Calculated properties

| Formula | Symmetry | System | Theory | Remark | Result |
|---|---|---|---|---|---|
| cubic AgBa2ReO6 | Fm-3m | - | vdW-DF3-opt2 | - | lowest zone-centre optic mode frequency (negative when imaginary) -143.3 cm-1 |
| HgMn3SeTe3 | P3m1 | - | r²SCAN | not the ground state | lowest zone-centre optic mode frequency (negative when imaginary) 20.85 cm-1 |
| monoclinic In3GaAs3Sb | Pm | +1.5% [001] uniaxial strain, lateral dimensions fixed | r²SCAN | - | lowest zone-centre optic mode frequency (negative when imaginary) 37.17 cm-1 |
| Al2CO | R-3m | +2.25% biaxial strain in the (10-10) plane | r²SCAN | - | lowest zone-centre optic mode frequency (negative when imaginary) 144.9 cm-1; average lattice thermal conductivity at 300 K 9.309 W m⁻¹ K⁻¹; κL (⊥ c, 300 K) 10.10 W m⁻¹ K⁻¹; lattice thermal conductivity κL along c at 300 K 7.735 W m⁻¹ K⁻¹; direction-averaged lattice contribution to the thermal conductivity at 300 K with every element isotopically pure 9.317 W m⁻¹ K⁻¹ |
| tetragonal dinickel boride | I4/mcm | - | CHGNet 0.3.0 (machine-learned potential) | - | lowest zone-centre optic mode frequency (negative when imaginary) -280.7 cm-1 |
| triclinic C6H4ClNO2 | P1 | at 2 GPa | rVV10 | - | lowest zone-centre optic mode frequency (negative when imaginary) 80.29 cm-1 |
| tetragonal LaRh2B2N | I4/mmm | - | HSE06 | - | lowest zone-centre optic mode frequency (negative when imaginary) 115.8 cm-1 |
| rhombohedral Hg3ZnSTe3 | R3m | - | LDA | - | lowest zone-centre optic mode frequency (negative when imaginary) 16.76 cm-1 |
| Ta2PtPd | Cmmm | +1.5% biaxial strain in the (001) plane | PET-OMat-S (machine-learned potential) | - | lowest zone-centre optic mode frequency (negative when imaginary) 62.69 cm-1 |
| tetragonal RhIr2Mg3 | P4/mmm | with the lattice vectors of RhNi2Mg3 | GGA-PBEsol | - | lowest zone-centre optic mode frequency (negative when imaginary) 100.6 cm-1 |
| CdHg4SeTe4 | R3m | +3% biaxial strain in the (11-20) plane | Stillinger-Weber (force field) | - | lowest zone-centre optic mode frequency (negative when imaginary) 22.94 cm-1 |
| trigonal Ta5W | P-3m1 | at 8 GPa | r²SCAN | - | lowest zone-centre optic mode frequency (negative when imaginary) 107.9 cm-1 |
| orthorhombic Mn2FeRu | Pmm2 | at 4 GPa | HSE06 | - | lowest zone-centre optic mode frequency (negative when imaginary) 88.61 cm-1 |
| orthorhombic Hf2TiN | Immm | - | PET-OMat-S (machine-learned potential) | - | lowest zone-centre optic mode frequency (negative when imaginary) 118.3 cm-1 |
| trigonal AlBN2 | P3m1 | biaxial ε∥ = +0.5%, (0001) plane | r²SCAN | - | lowest zone-centre optic mode frequency (negative when imaginary) 318.0 cm-1; average lattice thermal conductivity at 300 K 18.44 W m⁻¹ K⁻¹; κL (⊥ c, 300 K) 12.71 W m⁻¹ K⁻¹; lattice thermal conductivity κL along c at 300 K 29.90 W m⁻¹ K⁻¹; direction-averaged lattice contribution to the thermal conductivity at 300 K with every element isotopically pure 18.55 W m⁻¹ K⁻¹ |
| monoclinic MgZnSi2As4 | Pc | - | r²SCAN | - | lowest zone-centre optic mode frequency (negative when imaginary) 62.68 cm-1 |
| triclinic Ag4S3O3 | P1 | - | GGA-PBEsol | - | lowest zone-centre optic mode frequency (negative when imaginary) 73.90 cm-1 |
| rhombohedral Lu2PtAl3 | R-3m | - | BEEF-vdW | - | lowest zone-centre optic mode frequency (negative when imaginary) 81.39 cm-1 |
| tetragonal Pd2Ag2Al | I4/mmm | shear strain of +1.5% between the [100] and [001] directions | r²SCAN | - | lowest zone-centre optic mode frequency (negative when imaginary) 79.88 cm-1 |
| wurtzite indium monoantimonide | - | shear strain of +1.5% between the [0001] and [1-100] directions | PBEsol+D3(BJ) | - | lowest zone-centre optic mode frequency (negative when imaginary) 23.16 cm-1 |
| enargite (Cu3AsS4) | - | biaxial ε∥ = -0.5%, (100) plane | MACE-MPA-0 (machine-learned potential) | - | lowest zone-centre optic mode frequency (negative when imaginary) 56.47 cm-1 |
| hexagonal Ga3N2As | P6_3mc | - | r²SCAN | - | lowest zone-centre optic mode frequency (negative when imaginary) 43.11 cm-1 |
| cubic manganese monogermanide | P2_13 | at 10 GPa | r²SCAN | - | lowest zone-centre optic mode frequency (negative when imaginary) 136.9 cm-1 |
| Mg2Cd2Hg2TeS5 | C2 | +3% uniaxial strain along [010], other dimensions held | HSE06 | - | lowest zone-centre optic mode frequency (negative when imaginary) 23.92 cm-1 |
| wurtzite CdTe | P63mc | -1% uniaxial strain along [0001] | optB88-vdW | - | lowest zone-centre optic mode frequency (negative when imaginary) 27.42 cm-1 |
| rhombohedral Na2ZnGeCl6 | R3 | - | r²SCAN | - | lowest zone-centre optic mode frequency (negative when imaginary) 43.90 cm-1; one-third of the trace of the high-frequency dielectric tensor 2.866; orientationally averaged refractive index in the long-wavelength limit 1.693; extraordinary minus ordinary refractive index -0.080 |
| tetragonal Mo2NbSb | P4_2/mmc | - | PET-MAD-S 1.6 (machine-learned potential) | - | lowest zone-centre optic mode frequency (negative when imaginary) 102.7 cm-1 |
| BaMgOPo | P63mc | +3% biaxial strain in the (0001) plane | PET-MAD-S 1.6 (machine-learned potential) | - | lowest zone-centre optic mode frequency (negative when imaginary) 39.87 cm-1 |
| rhombohedral CoPt | R-3m | - | PET-OMat-S (machine-learned potential) | - | lowest zone-centre optic mode frequency (negative when imaginary) 55.74 cm-1 |
| NaAg4Cl5 | I4/mmm | +0.75% uniaxial strain along [001] | GFN1-xTB (tight binding) | - | lowest zone-centre optic mode frequency (negative when imaginary) 12.44 cm-1 |
| monoclinic PbCdSSe | C2/m | - | SevenNet-0 (machine-learned potential) | - | lowest zone-centre optic mode frequency (negative when imaginary) 17.38 cm-1 |
| orthorhombic Mo5Ru3 | Cmmm | - | HSE06 | - | lowest zone-centre optic mode frequency (negative when imaginary) -42.33 cm-1 |